DFT results

## hydroxylated monoclinic HfO2(-111) surface (2.3 terminal OH/nm², 2.3 bridging OH/nm²), Cl atom (bonded to Cl; accepting an H bond from O) of intact adsorbed Cl2, θ = 0.76 nm⁻²
r²SCAN on r²SCAN+rVV10 geometries results
ground-state QTAIM charge of Cl: -0.16 e